Computed values

When a substitutional Li impurity at the Zr site in m-O$_{2}$Zr (charge -2, spin 1/2, about C1 symmetry, nucleus: O with 3 Zr at 2.05 to 2.20 Å, 2.72 Å from the atom with the most spin) is calculated with HSE06 hybrid DFT (remark: this charge is never the stable one), the ¹⁷O isotropic hyperfine coupling constant is -10.1 MHz, the ¹⁷O anisotropic hfi parameter (A∥ − a)/2 is -7.38 MHz, the integrated spin magnetization in the atom's Voronoi volume is 0.041 electrons, the s-projected spin magnetization within the atom's PAW sphere is 0.002 electrons and the PAW-sphere p spin population of the atom is 0.037 electrons.
When the O–B complex (O$_{N}$–B$_{Si}$) in N$_{2}$OSi$_{2}$ (Cmc2$_{1}$) (charge -1, spin 1/2, about C1 symmetry, nucleus: O with 2 Si at 1.62 to 1.63 Å, part of the defect, 2.8 Å from the atom with the most spin) is calculated with HSE06 hybrid DFT (remark: this charge is never the stable one), the ¹⁷O isotropic hyperfine coupling constant is 0.29 MHz, the ¹⁷O anisotropic hfi parameter (A∥ − a)/2 is -0.22 MHz, the nuclear quadrupole coupling constant of ¹⁷O is -5.19 MHz, the EFG asymmetry (V$_{xx}$ − V$_{yy}$)/V$_{zz}$ is 0.37 and the integrated spin magnetization in the atom's Voronoi volume is 0.002 electrons.
We ran DD-PBE0 on HSE06 geometries on the H–Y complex (H$_{i}$–Y$_{Ti}$) in anatase O$_{2}$Ti (I4$_{1}$/amd) (charge +1, spin 1/2, about Cs symmetry, nucleus: O with 3 Ti at 1.92 to 2.00 Å, 2.67 Å from the atom with the most spin, mean of 2 alike) (remark: a lower, rearranged state exists) and found that its ¹⁷O isotropic hyperfine coupling constant is -9.21 MHz, its ¹⁷O anisotropic hfi parameter (A∥ − a)/2 is -7.22 MHz and its integrated spin magnetization in the atom's Voronoi volume is 0.041 electrons.
We ran PBEsol on HSE06 geometries on a substitutional Ag impurity at the Al site in sapphire (Al$_{2}$O$_{3}$) (charge +1, spin 1/2, about C1 symmetry, nucleus: O with 3 Al at 1.83 to 1.94 Å and 1 Ag at 2.07 Å, 2.07 Å from the atom with the most spin) and found that its ¹⁷O isotropic hyperfine coupling constant is -47.0 MHz, its ¹⁷O anisotropic hfi parameter (A∥ − a)/2 is -35.4 MHz, its nuclear quadrupole coupling constant of ¹⁷O is -3.79 MHz and its integrated spin magnetization in the atom's Voronoi volume is 0.212 electrons.
When a substitutional Cu impurity at the Hf site in hafnon (HfO$_{4}$Si) (charge -2, spin 1/2, about C2v symmetry, nucleus: O with 1 Si at 1.61 Å, 1 Cu at 2.11 Å and 1 Hf at 2.17 Å, 2.11 Å from the atom with the most spin, mean of 2 alike) is calculated with HSE06 hybrid DFT, the ¹⁷O isotropic hyperfine coupling constant is -33.2 MHz, the ¹⁷O anisotropic hfi parameter (A∥ − a)/2 is -5.31 MHz, the integrated spin magnetization in the atom's Voronoi volume is 0.027 electrons, the s-projected spin magnetization within the atom's PAW sphere is 0.004 electrons and the PAW-sphere p spin population of the atom is 0.023 electrons.
When Rh in an interstitial position in monoclinic HfO$_{2}$ (charge +2, spin 1/2, about Ci symmetry, nucleus: O with 3 Hf at 2.04 to 2.12 Å, 4.99 Å from the atom with the most spin, mean of 2 alike) is calculated with PBEsol on HSE06 geometries, the ¹⁷O isotropic hyperfine coupling constant is -1.17 MHz, the ¹⁷O anisotropic hfi parameter (A∥ − a)/2 is -1.12 MHz, the nuclear quadrupole coupling constant of ¹⁷O is -0.59 MHz and the integrated spin magnetization in the atom's Voronoi volume is 0.007 electrons.
We ran HSE06 hybrid DFT on Os on Si's site in alpha-quartz SiO2 (P3221) (charge +2, spin 1, about C2 symmetry, nucleus: O with 2 Si at 1.58 to 1.63 Å, 4.1 Å from the atom with the most spin, mean of 2 alike) (remark: the ground state is unsure) and found that its ¹⁷O isotropic hyperfine coupling constant is -0.84 MHz, its ¹⁷O anisotropic hfi parameter (A∥ − a)/2 is -0.45 MHz, its nuclear quadrupole coupling constant of ¹⁷O is -5.23 MHz, its EFG asymmetry (V$_{xx}$ − V$_{yy}$)/V$_{zz}$ is 0.15, its integrated spin magnetization in the atom's Voronoi volume is 0.003 electrons and its PAW-sphere p spin population of the atom is 0.003 electrons.
We ran PBEsol on HSE06 geometries on Au on Ti's site in tetragonal SrTiO3 (I4/mcm) (charge 0, spin 1/2, about C1 symmetry, nucleus: O with 1 Ti at 1.95 Å, 1 Au at 1.99 Å and 3 Sr at 2.63 to 2.81 Å, 1.99 Å from the atom with the most spin) (remark: this charge is never the stable one; some of the distortion may be the host's own) and found that its ¹⁷O isotropic hyperfine coupling constant is -13.1 MHz, its ¹⁷O anisotropic hfi parameter (A∥ − a)/2 is -4.44 MHz, its nuclear quadrupole coupling constant of ¹⁷O is -7.52 MHz and its integrated spin magnetization in the atom's Voronoi volume is 0.025 electrons.
We ran r2SCAN on HSE06 geometries on a substitutional Ni impurity at the Zn site in B4 OZn (charge 0, spin 1, about Cs symmetry, nucleus: O with 4 Zn at 1.97 to 1.98 Å, 3.18 Å from the atom with the most spin) (remark: rough, as it's sensitive to the k-mesh; in a test radical the isotropic part was over 25% off the all-electron value) and found that its ¹⁷O isotropic hyperfine coupling constant is -0.24 MHz and its ¹⁷O anisotropic hfi parameter (A∥ − a)/2 is -0.41 MHz.
We ran DD-PBE0 on HSE06 geometries on F on O's site next to N on O's site in MgO (Fm-3m) (charge +1, spin 1/2, about C2 symmetry, nucleus: O with 6 Mg at 2.08 to 2.14 Å, 2.96 Å from the atom with the most spin, mean of 2 alike) and found that its ¹⁷O isotropic hyperfine coupling constant is -0.83 MHz, its ¹⁷O anisotropic hfi parameter (A∥ − a)/2 is -1.49 MHz, its nuclear quadrupole coupling constant of ¹⁷O is 0.38 MHz and its integrated spin magnetization in the atom's Voronoi volume is 0.006 electrons.
We ran DD-PBE0 on HSE06 geometries on a substitutional Sb impurity at the Y site in cubic O$_{3}$Y$_{2}$ (Ia$\bar{3}$) (charge -3, spin 1/2, on the Y site with 6 O at a mean 2.28 Å, about C2 symmetry, nucleus: O with 3 Y at 2.20 to 2.23 Å, 3.26 Å from the atom with the most spin, mean of 2 alike) (remark: this charge is never the stable one) and found that its ¹⁷O isotropic hyperfine coupling constant is -12.7 MHz, its ¹⁷O anisotropic hfi parameter (A∥ − a)/2 is -3.27 MHz, its nuclear quadrupole coupling constant of ¹⁷O is -0.77 MHz and its integrated spin magnetization in the atom's Voronoi volume is 0.028 electrons.
We ran r2SCAN on HSE06 geometries on the vacancy–W complex (v$_{In}$–W$_{In}$) in GaInO$_{4}$Zn (P2/m) (Ga and Zn ordered in rows, charge -1, spin 1/2, on the In site with 6 O at a mean 2.19 Å and the In site with 6 O at a mean 2.19 Å, about C1 symmetry, nucleus: O with 1 W at 1.92 Å, 1 Ga at 1.96 Å and 1 In at 2.23 Å, 1.92 Å from the atom with the most spin) (remark: sensitive to the k-mesh; in a test radical the isotropic part was over 25% off the all-electron value) and found that its ¹⁷O isotropic hyperfine coupling constant is -4.64 MHz and its ¹⁷O anisotropic hfi parameter (A∥ − a)/2 is -6.22 MHz.
We ran PBEsol on HSE06 geometries on Tc on In's site in bixbyite In2O3 (Ia-3) (charge +1, spin 3/2, on the In site with 6 O at a mean 2.18 Å, about S6 symmetry, nucleus: O with 4 In at 2.12 to 2.23 Å, 4.08 Å from the atom with the most spin, mean of 6 alike) and found that its ¹⁷O isotropic hyperfine coupling constant is -3.84 MHz, its ¹⁷O anisotropic hfi parameter (A∥ − a)/2 is -0.41 MHz, its nuclear quadrupole coupling constant of ¹⁷O is -1.29 MHz and its integrated spin magnetization in the atom's Voronoi volume is 0.017 electrons.
When the Mg–F complex (Mg$_{Ga}$–F$_{O}$) in β-Ga$_{2}$O$_{3}$ (C2/m) (charge +1, spin 1/2, on the O site with 3 Ga at a mean 1.91 Å and the Ga site with 6 O at a mean 2.00 Å, about C1 symmetry, nucleus: O with 2 Ga at 1.82 Å and 1 Mg at 1.96 Å, 2.84 Å from the atom with the most spin) is calculated with HSE06 hybrid DFT, the ¹⁷O isotropic hyperfine coupling constant is -5.96 MHz, the ¹⁷O anisotropic hfi parameter (A∥ − a)/2 is -5.64 MHz, the nuclear quadrupole coupling constant of ¹⁷O is 5.55 MHz, the EFG asymmetry (V$_{xx}$ − V$_{yy}$)/V$_{zz}$ is 0.54, the integrated spin magnetization in the atom's Voronoi volume is 0.030 electrons and the s-projected spin magnetization within the atom's PAW sphere is 0.001 electrons.
When the N–Al complex (N$_{O}$–Al$_{Ge}$) in rutile GeO$_{2}$ (charge +1, spin 1/2, about C1 symmetry, nucleus: O with 3 Ge at 1.88 to 1.92 Å, 2.98 Å from the atom with the most spin) is calculated with HSE06 hybrid DFT (remark: this charge is never the stable one), the ¹⁷O isotropic hyperfine coupling constant is -2.14 MHz, the ¹⁷O anisotropic hfi parameter (A∥ − a)/2 is -1.71 MHz, the nuclear quadrupole coupling constant of ¹⁷O is 8.01 MHz, the EFG asymmetry (V$_{xx}$ − V$_{yy}$)/V$_{zz}$ is 0.29, the integrated spin magnetization in the atom's Voronoi volume is 0.009 electrons and the PAW-sphere p spin population of the atom is 0.007 electrons.
We ran r2SCAN on HSE06 geometries on the vacancy–W complex (v$_{Zr}$–W$_{Hf}$) in ordered Hf$_{0.5}$Zr$_{0.5}$O$_{2}$ (Pc) (polar orthorhombic phase, Hf and Zr in alternate (001) planes, charge -3, spin 1/2, about C1 symmetry, nucleus: O with 1 W at 1.77 Å and 1 Zr at 2.20 Å, 1.77 Å from the atom with the most spin) (remark: in a test radical the isotropic part was over 25% off the all-electron value) and found that its ¹⁷O isotropic hyperfine coupling constant is 2.27 MHz and its ¹⁷O anisotropic hfi parameter (A∥ − a)/2 is -3.06 MHz.
We ran r2SCAN on HSE06 geometries on the vacancy–Sb complex (v$_{Sn}$–Sb$_{Sn}$) in cassiterite (O$_{2}$Sn) (charge -2, spin 1/2, about C1 symmetry, nucleus: O with 2 Sn at 2.06 to 2.09 Å, with the most spin) (remark: not fully relaxed; in a test radical the isotropic part was over 25% off the all-electron value) and found that its ¹⁷O isotropic hyperfine coupling constant is -100 MHz and its ¹⁷O anisotropic hfi parameter (A∥ − a)/2 is -125 MHz.
When Y on La's site in hexagonal La2O3 (P-3m1) (charge -1, spin 1/2, about Cs symmetry, nucleus: O with 1 Y at 2.28 Å and 3 La at 2.30 to 2.35 Å, 4.57 Å from the atom with the most spin) is calculated with PBEsol on HSE06 geometries (remark: the defect's images may have set the spin's place), the ¹⁷O isotropic hyperfine coupling constant is -0.22 MHz, the ¹⁷O anisotropic hfi parameter (A∥ − a)/2 is -2.67 MHz, the nuclear quadrupole coupling constant of ¹⁷O is 0.76 MHz and the integrated spin magnetization in the atom's Voronoi volume is 0.052 electrons.